DFT results

Zr on Ti's site in Ti3SiC2 (P63/mmc) (the lowest of the inequivalent sites) was studied in PBEsol on r²SCAN geometries (remark: not checked against measurements), where its heat of solution of zirconium (references: bulk Zr and bulk Ti) equals 0.41 eV.
Vacancy-mediated Mo diffusion in cubic AuAl2 (#225) (on Al's site, paired with a vacancy of Al) was studied in r²SCAN, where its molybdenum Bader net charge in the minimum-energy state equals -0.84 e, its local magnetic moment on Mo in the most stable configuration equals 0.19 μB, its defect-induced volume change upon relaxation, lowest-energy state equals -0.5 Å3, its minimum Mo-Al distance in the ground state equals 2.65 Å and its minimum Mo-Au distance in the ground state equals 2.96 Å.
Br migration by the interstitial mechanism in PtAl2 (Fm-3m) (at rest Br takes a site of Pt and pushes that atom out) was studied in RPBE + harmonic transition-state theory on rescaled r²SCAN geometries and vibrations (remark: not checked against measurements; the lowest interstitial has a host atom off its site, which may take a high barrier to reach; in the undisturbed crystal it would dissolve less, bind to vacancies much more strongly and perhaps move faster; one saddle of the network is mostly a move of host atoms, with an assumed prefactor; reaching this path from the most stable site may cost more), where its common logarithm of the diffusion constant in m² s⁻¹ at 100 °C equals -37.2, its common logarithm of the diffusion constant in m² s⁻¹ at 400 °C equals -23.5, its common logarithm of the diffusion constant in m² s⁻¹ at 800 °C equals -17.2, its apparent activation energy of the diffusion coefficient at 400 °C equals 2.26 eV and its log₁₀[D₀/(m² s⁻¹)] at 400 °C equals -6.6.
Within optB88-vdW//rev-vdW-DF2, NiCp(NO) adsorbed on Al/Ni-terminated NiAl(110) precovered with 10.7 H per nm² (0.94 nm² cell) (remark: the same calculation in rev-vdW-DF2 missed its lab check on clean surfaces; the layer rearranges into a higher form than its reference, and a lower one may exist) is found to have an energy of adsorption (negative = exothermic) of -2.03 eV and a ΔE_ads relative to the clean surface (positive = weaker adsorption) of 0.20 eV.
grain-boundary Mg in fcc Cu (Σ13 symmetric tilt, plane (510), axis [001]) (1.02 solute atoms per nm²) was studied in RPBE (remark: the same calculation in r2SCAN missed its lab check), where its min. E_seg, E(most stable segregation site) − E(most stable site in bulk Cu) equals -0.88 eV.
Within r²SCAN on HSE06 geometries, a pair made of a Fe dopant on a Ga site and a S dopant on a N site in GaN (charge 0, spin 2, about Cs symmetry, nucleus: Ga with 4 N at 1.91 to 1.97 Å, 3.15 Å from the atom with the most spin, mean of 2 alike) is found to have a ⁶⁹Ga nuclear quadrupole coupling eQV_zz/h of -9.35 MHz and a Voronoi spin population of the atom of 0.009 electrons.
Within optB88-vdW//rev-vdW-DF2, the decomposition of SiH2I2* to SiH2I* + I* over silicon-terminated CoSi2(111) with preadsorbed cobalt (5.4 atoms/nm²) (1.12 nm² cell) (remark: the same calculation in rev-vdW-DF2 missed its lab check on clean surfaces' barriers; the saddle has no imaginary mode on a rigid slab; the barrier may be too low, as DFT didn't follow the whole path; an earlier saddle may be higher; it binds differently on the clean surface) is found to have a transition-state energy relative to that on the clean surface, both referenced to the gas phase of -2.56 eV.
A surface Pd atom (bonded to H and 9 Pd; 0.1 Å above the adsorbate-free surface's top heavy atom; one of 2 alike) beside reacted SiH2I2 (split into SiH (on Pd), H (on Pd) and 2 × I (on Pd)) on uncovered (111) face of palladium (coverage 0.95 per nm²) was studied in r²SCAN ΔSCF on r²SCAN+rVV10 geometries (remark: its lab check passed, but had no case like this; other products may be lower), where its Pd 3d5/2 binding energy (referenced to the Fermi level, calibrated to one measured line) equals 335.05 eV, its Pd 3d5/2 core-level shift with respect to the substrate line equals -0.03 eV, its initial-state Pd 3d5/2 chemical shift referenced to the substrate signal equals -0.33 eV and its final-state contribution to the Pd 3d5/2 core-level shift relative to the substrate peak equals 0.30 eV.
Within r²SCAN, Sr-doped, O-deficient Pca2_1 HfO2 with Sr on 3.12% of cation sites and O vacancies on 1.56% (charge-compensating) plus 3.12% (uncompensated) of the O sites (stress-free, one quasi-random Hf31SrO61 cell, uniform polarization reversal with the polar and spacer layers swapping roles) (remark: the same calculation in r2SCAN+rVV10 missed its lab check; real films switch at far lower fields) is found to have a theoretical intrinsic coercivity from the steepest slope of the polarization-reversal path, forward of 15.5 MV/cm and an intrinsic coercive field for backward switching, from the steepest slope of the energy path of 10.5 MV/cm.
An O atom (bonded to 2 Ga and 1 Zn at 1.83 to 2.01 Å) in a-Ga-Zn-O (cation ratio Ga:Zn = 1:1) (defect-free, quenched sample 7) was studied in r²SCAN with semicore states (remark: such values missed their lab check; a learned potential made the glass), where its electric quadrupole coupling constant C_Q of the O-17 nucleus equals 4.96 MHz.
the polar Pca2₁ phase of Hf0.25Zr0.75O2 with 12.5 cat.% Sc and compensating vacancies on 3.12% of O sites (stress-free, one quasi-random Zr21Hf7Sc4O62 cell, single domain, axis 1 the long one and 3 along the polarization as counted from fluorite) was studied in r²SCAN+rVV10 (remark: functionals disagree widely), where its clamped-ion contribution to the piezoelectric constant e33 equals 0.51 C/m² and its internal-relaxation part of the piezoelectric stress coefficient e33 equals -0.64 C/m².
The reaction 1/2 F2(g) → F(surface) on initially bare cubic TaN(100), after adsorbing 5.2 F per nm² (0.77 nm² cell) was studied in RPBE//r²SCAN+rVV10 (remark: not checked against measurements; r2SCAN+rVV10's magnetism here may be an artefact; the starting surface has a lower form), where its mean energy of reaction for building up this coverage from zero equals -4.26 eV and its incremental reaction energy, averaged from 2.6 per nm² up to this coverage equals -4.19 eV.
An O atom (bonded to 2 In, 1 Ga and 1 Zn; 2.85 Å from the defect) at an O vacancy holding two H (charge 0; as two H on metals; the missing O was bonded to 2 In and 2 Zn; nearest metals In at 2.0 Å, Zn at 2.1 Å, Zn at 2.2 Å, In at 2.9 Å and Ga at 3.1 Å) in amorphous InGaZnO_x (In/Ga/Zn molar ratio 1/1/4) was studied in r²SCAN (remark: not checked against measurements; a learned potential made the glass; with the core hole its sign may differ), where its initial-state contribution to the O 1s binding energy shift from the average over O atoms in the defect-free film equals 0.07 eV and its initial-state chemical shift of the O 1s XPS binding energy from the same atom's defect-free value equals 0.06 eV.
Within rev-vdW-DF2 with spin-orbit coupling, a PtSe2 monolayer on a polar CuGaP2Se6 monolayer (√3×√3 on 1×1 cells, rotated by 30°, the polar layer strained to fit, the polar layer's dipole towards PtSe2, which lies on its side with the Cu) (remark: not checked against measurements) is found to have a CB offset of PtSe2 measured from the polar layer's CB edge of 0.087 eV and a conduction band minimum of PtSe2 relative to the vacuum level below the polar layer of -4.880 eV.
The reaction WF6 → WF5* + F* (dissociative adsorption) on m-HfO2(-111) (clean) (1.31 nm² cell) was studied in RPBE//r²SCAN+rVV10 (remark: not checked against measurements), where its binding energy before reaction (negative if bound) equals -0.79 eV, its E(product) − E(separated reactants) equals -0.98 eV and its reaction energy at the most stable site found, from separated reactants to product equals -0.47 eV.
Within r²SCAN+rVV10, the ligand transfer F* + AlCl(CH3)2 → Cl* + AlF(CH3)2, which hands Cl to a top Al atom (originally bonded to 5 F) on α-AlF3 (11-20) surface (1.39 nm² cell) (remark: this method missed its lab check on barriers; a higher saddle may lie on the way; a lower path may exist; a more strongly bound state lies off this path) is found to have a largest cumulative energy rise from any state to a later one on the reaction and desorption pathway of 2.12 eV.